hydroxylated α-cristobalite SiO2(101) (single silanols, 4.9 OH/nm²), band of the O-H stretch of weakly hydrogen-bonded OH bonded to Si (the lower in wavenumber of 2 such; 3 modes per cell) at the reacting site before the step O-SiMe3* + BCl3 → O-BCl2* + SiMe3Cl (earlier: SiMe3(NMe2) binds at O-H and loses NMe2 as HNMe2), cell area 1.6 nm² | GGA-PBEsol (remark: such values missed their lab check in r2SCAN+rVV10) | harmonic wavenumber (intensity-weighted mean): 3490 cm-1
pristine Ir(111) slab, band of the skeletal bend at CH bonded to two C and Ru (mixed with the bend of CH bonded to two C and Ir; skeletal bend at Ru bonded to five C and three Ir; the higher in wavenumber of 2 such; 2 modes per cell) at the reacting site after the step RuCp2 → Ru(C5H5)* + C5H5*, cell area 1.0 nm² | r2SCAN+rVV10 (remark: such values missed their lab check in r2SCAN+rVV10; the product may have lower forms) | harmonic wavenumber (intensity-weighted mean): 829 cm-1
β-N4Si3, P-O pair (P_Si–O_i), charge 0, Cs symmetry, local vibrational mode: the highest of 3, mainly a stretch of P-O | r2SCAN meta-GGA | harmonic wavenumber: 1194 cm-1 | harmonic wavenumber (¹⁸O in place of ¹⁶O at the defect's O): 1155 cm-1
3C-CSi, O-H pair (O_C–H_i), 3C polytype, charge +1, C2v symmetry, local vibrational mode: the 2nd highest of 3 | HSE06 at r2SCAN's lattice | harmonic wavenumber (90-site cell, one k-point): 1214 cm-1
baddeleyite (O2Zr), Si-Si pair (Si_Zr–Si_Zr), charge 0, C1 symmetry, local vibrational mode: the 3rd highest of 3 | PBEsol at r2SCAN's lattice (remark: its lab check passed, but had no case like this) | harmonic wavenumber (72-site cell, one k-point): 836 cm-1
pristine Mo(110) slab, band of the C-H stretch of CH3 bonded to N (the lower in wavenumber of 2 such; one mode per cell) at the reacting site after the step SiMe3(NMe2) → SiMe3* + NMe2*, cell area 1.1 nm² | r2SCAN+rVV10 (remark: such values missed their lab check in r2SCAN+rVV10; the product may have lower forms) | harmonic wavenumber: 2867 cm-1 | anharmonic wavenumber (Morse estimate): 2713 cm-1 | harmonic wavenumber with D in place of H: 2070 cm-1
AlAs, vacancy-H pair (V_Al–H_i), charge -2, C3v symmetry, local vibrational mode: the highest of 2, mainly a stretch of As-H | PBEsol at r2SCAN's lattice | harmonic wavenumber (64-site cell, one k-point): 1997 cm-1
p(2×2)-O on Ru(0001) at a quarter monolayer in hcp hollows, band of the Ru-C stretch of CH3 bonded to Ru (one mode per cell) at the reacting site after the step Pt(MeCp)Me3 → Pt(MeCp)Me2* + Me*, cell area 1.0 nm² | r2SCAN+rVV10 (remark: such values missed their lab check in r2SCAN+rVV10; the product may have lower forms) | harmonic wavenumber: 471 cm-1 | harmonic wavenumber with D in place of H: 436 cm-1